First-principles data

compound  symmetry  method  remark  magnetic moment [μB per atom]
Ba₂Sb (barium antimonide)  I4/mmm  DFT-PBE  -  0.22
ordered Ti₂Ta₀.₅Nb₂.₅  P4/mmm  DFT-PBE  -  0.00
FeHfTa₄O₁₃ (iron hafnium tantalum oxide)  Amm2  DFT-PBE  -  0.00
Cs2Be3S4  C222  DFT-PBE  -  0.00
strontium tantalum oxynitride (SrTaO₂N)  Pmc2₁  r2SCANh  -  0.00
Nb-Tc-Ru compound Nb₄TcRu₃  Im-3m  DFT-PBE  -  0.00
URhPdGaGe  P4/nmm  DFT-r2SCAN  -  0.00
MnCrF6  P-1  r2SCAN+U  -  0.00
ThCuSi (thorium copper silicide)  P6₃/mmc  DFT-r2SCAN  -  0.15
GePS  P222₁  r2SCAN+D4  -  0.00
KLaTi₂O₆ (potassium lanthanum titanium oxide)  P4/mmm  DFT-PBE  -  0.00
Ti2CF2  P-3m1  r2SCAN+rVV10  -  0.00
Li₄Mn₃O₇ (lithium manganese oxide)  P1  DFT-r2SCAN  -  0.79
Th₃O₄TeSe  I4mm  DFT-r2SCAN  -  0.00
MgVO₃ (magnesium vanadium oxide)  P-1  r2SCAN+rVV10  -  0.00
FeCo2Be  Fm-3m  DFT-r2SCAN  -  1.27
MnHAsO₃  P2₁  r2SCAN+U  -  0.00
LuY2O4Br  Cmcm  DFT-HSE06  -  0.00
Cs2V2HF5  Amm2  r2SCAN+U  -  0.00
KNaV₂N₄ (potassium sodium vanadium nitride)  I-4  r2SCAN+rVV10  -  0.00
RhPS₄  C2/m  DFT-PBE  -  0.00
Ba₂GdBiO₆ (barium gadolinium bismuth oxide)  C2/m  DFT-PBE  -  0.00
EuCr2As2  I4/mmm  DFT-r2SCAN  -  0.00
Be₂TiO₄ (beryllium titanium oxide)  R-3  DFT-HSE06  -  0.00
CuVN₂ (copper vanadium nitride)  I-42d  r2SCAN+rVV10  -  0.00
Na₄Al₃Si₃O₁₂(O₂)  C2  DFT-PBEsol  the magnetic order is undecided  0.04
LiCoSeCl  P4/nmm  r2SCAN+rVV10  -  0.00
KLuCl₄ (potassium lutetium chloride)  P2/c  DFT-PBE  -  0.00
Li₂VO₂ (lithium vanadium oxide)  P-3m1  r2SCAN+rVV10  -  0.00
K₂S₂O₅  P2₁/m  DFT-r2SCAN  -  0.00
Pb4Cu(SO4)2(OH)6  P-1  r2SCAN+rVV10  the magnetic order is undecided  0.04
NaGaGe2O6  C2/c  DFT-r2SCAN  -  0.00